niobium monosulfide (11-20) surface (No. 187), t_film = 6.5 Å by DFT (PBEsol) → surface energy γ 1.51 J/m^2
CoFe, (010) film, about 8 Å thick ({110} on the underlying cubic axes), with Ru for the outermost Fe by DFT (PBEsol) → DOS near E_F (about ±0.2 eV) 1.282 states/eV per atom, spin polarisation in the vicinity of the Fermi level -39.83 %, maximum site-projected spin moment 2.611 μB